Computed values

Q: What does DFT (PBEsol) give for Mn_Co in trigonal cobalt aluminum silicide (Co2AlSi2) (P-3m1, #164) (1/12 substitution)?
A: The density of states N(E) averaged over approximately EF ± 0.4 eV is 0.448 states/eV per atom.

Task: estimate the HSE06 hybrid DFT result for the (11-20) surface of K3Cl2I (P-3m1) (4.6 Å film).
Answer: computed smallest valence-to-conduction band gap at the same k-point 4.795 eV

Task: estimate the DFT-LDA result for the (001) surface of orthorhombic U-Pt compound UPt (Cmcm, #63) (thickness t = 7.9 Å).
Answer: density of states N(E) averaged over approximately EF ± 0.2 eV 2.643 states/eV per atom, spin polarization near EF 44.07 % and max. atomic spin moment ms 1.496 Bohr magnetons

Q: What does HISS give for tetragonal Sc-Zr-Zn compound ScZr5Zn4 (P4/mmm, #123)?
A: The computed electronic band gap is 0.00 eV.

Task: estimate the r2SCAN meta-GGA result for Al_Zn (site 1 of 3) in tetragonal La-Au-Zn-Ga compound La2Au3Zn4Ga (P-4m2, #115) (1/16 substitution).
Answer: unit-cell edge length a 4.338 angstrom, c-axis lattice parameter 10.87 angstrom, avg. dopant–NN distance (4 neighbors) 2.579 angstrom and lattice volume change on a per-atom basis 0.088 %

Q: What does HSE06 hybrid DFT give for neutral Mo_W (site 3 of 3) in tetragonal Ta-W-Mo compound TaW6Mo (P4/mmm, #123) (32-atom cell, chemical potentials of the pure elements) (remark: doubtful: it includes the strain energy of another functional's geometry)?
A: The formation energy is -0.04 eV.

Task: estimate the r²SCAN+SOC result for tetragonal Ca-Sc-Pt compound CaSc2Pt3 (P4/mmm, #123).
Answer: density of states N(E) averaged over approximately EF ± 0.2 eV 0.522 states/eV per atom

Task: estimate the DFT (PBEsol) result for neutral Sn_U in hexagonal U-Rh-Sn compound URhSn (P-62m, #189) (27-atom supercell).
Answer: density of states N(E) averaged over approximately EF ± 0.4 eV 1.804 states/eV per atom, spin polarization near EF 73.81 %, total spin moment per cell 15.66 Bohr magnetons and max. atomic spin moment ms 1.829 Bohr magnetons

Task: estimate the r2SCAN meta-GGA result for neutral V_Ba in tetragonal BaAu2GeSn (P4/nmm, #129) (30-atom supercell).
Answer: density of states N(E) averaged over approximately EF ± 0.4 eV 0.447 states/eV per atom

Q: What does optB88-vdW give for Sn_In in tetragonal Ti2Ir2Co2ZnIn (P-4m2, #115) (1/4 substitution)?
A: The density of states N(E) averaged over approximately EF ± 0.4 eV is 0.511 states/eV per atom, the spin polarization near EF is 34.39 %, the total spin moment per cell is 5.115 Bohr magnetons and the max. atomic spin moment ms is 0.681 Bohr magnetons.

Q: What does DFT (PBEsol) give for the (001) surface of triclinic Ta-W compound TaW (P-1, #2) (thickness t = 9.1 Å)?
A: The surface energy is 2.92 J/m2.

Task: estimate the r²SCAN+D3(BJ)-ATM result for Nb_Hf in orthorhombic sodium lanthanum hafnium oxide (NaLaHf2O6) (Imm2, #44) (1/8 substitution) (remark: doubtful: it includes the strain energy of another functional's geometry).
Answer: substitutional energy 3.22 eV

Q: What does DFT (PBEsol) give for tetragonal francium gold bromide (Fr5AuBr4) (I4/mmm, #139)?
A: The computed electronic band gap is 2.39 eV.

Task: estimate the HSE06 hybrid DFT result for N_O (next to 1 Fe) in orthorhombic potassium sodium iron oxide (K2NaFeO3) (Cmme, #67) (1/12 substitution).
Answer: computed largest Eg near the Fermi energy 1.944 eV, computed ε(lowest unoccupied) − ε(highest occupied) 1.944 eV, total spin moment per cell 1 Bohr magnetons and max. atomic spin moment ms 3.849 Bohr magnetons

Q: What does DFT (PBEsol) give for tetragonal Cs2CdGeTe4 (I-42m, #121)?
A: The mh* (harmonic average over directions) is 0.465 m_0, the Hill-averaged shear modulus GH is 7.42 GPa, the E_VRH is 19.44 GPa, the c11 is 28.38 GPa and the c12 is 10.75 GPa.

Q: What does DFT-LDA give for the (11-20) surface of rhombohedral KBiSSe (R3m, #160) (thickness t = 6.2 Å)?
A: The IP is 4.73 eV.

Task: estimate the HSE06 hybrid DFT result for rhombohedral Sn2SO3 (R-3m, #166).
Answer: energy of mixing ΔE_mix (reference states: SnS2 and SnO2, both in space group Fd-3m) -1.415 meV per atom

Task: estimate the OFR2 result for orthorhombic Sc-Ga compound ScGa (Cmcm, #63) (remark: doubtful: it includes the strain energy of another functional's geometry).
Answer: E_form -0.66 eV per atom

Task: estimate the DFT (PBEsol) result for neutral V_Pd (next to 3 Tl and 6 Y) in trigonal Y-Pd-Tl compound YPdTl (P31m, #157) (27-atom supercell).
Answer: density of states N(E) averaged over approximately EF ± 0.4 eV 0.631 states/eV per atom

Task: estimate the DFT (PBEsol) result for neutral Zr_Ti in tetragonal zirconium titanium silicide (ZrTiSi) (P4/nmm, #129) (24-atom supercell).
Answer: density of states N(E) averaged over approximately EF ± 0.4 eV 0.811 states/eV per atom

Task: estimate the HSE06 hybrid DFT result for neutral V_Fr in rhombohedral francium rubidium silver antimonide (FrRb2Ag3Sb2) (R-3m, #166) (32-atom supercell).
Answer: computed largest Eg near the Fermi energy 1.741 eV, computed ε(lowest unoccupied) − ε(highest occupied) 0.000 eV and max. atomic spin moment ms 0.059 Bohr magnetons

Q: What does r2SCAN meta-GGA give for the (100) surface of WRu3 (I4/mmm) (5.7 Å film)?
A: The density of states N(E) averaged over approximately EF ± 0.2 eV is 1.107 states/eV per atom.

Task: estimate the r2SCAN meta-GGA result for neutral V_Co in tetragonal Zr-Co-Ga compound Zr4CoGa (P4/mcc, #124) (24-atom cell, chemical potentials of the pure elements).
Answer: formation energy 1.84 eV

Task: estimate the DFT (PBEsol) result for a (10-10) film of La-Pd-Al compound La2PdAl6 (thickness ≈ 10 Å, indices referred to the ordered cell, In substituted for the outermost Al).
Answer: work function φ 3.35 eV